PBEsol predicts that Mn2Co3NiAu2N [Fmm2] ((001)-plane biaxial strain: -1.5%) has a total magnetic moment per atom of 1.09 μB/atom.
PBEsol predicts that GdRhGa [C2/m] has a total magnetic moment per atom of 2.34 μB/atom.